Calculated properties

Ta4Hf3C7 (space group No. 12), neutral carbon vacancy (V_C) (site 1 of 4), 42-atom cell, from the pure elements
functional: DFT (PBEsol)
defect formation energy: 0.82 eV

AlMo14W (space group No. 123), neutral molybdenum vacancy (V_Mo) (site 2 of 5), 32-atom cell, from the pure elements
functional: PET-OMat-S (machine-learned potential)
defect formation energy: 3.09 eV

Ni3Pt3Mo (space group No. 176), neutral nickel vacancy (V_Ni), 28-atom cell, from the pure elements
functional: r2SCAN meta-GGA
defect formation energy: 1.20 eV

Mn3CrMo2 (space group No. 166), neutral antisite manganese on the molybdenum sublattice (Mn_Mo), 24-atom cell, from the pure elements
functional: DFT (PBEsol)
defect formation energy: 0.33 eV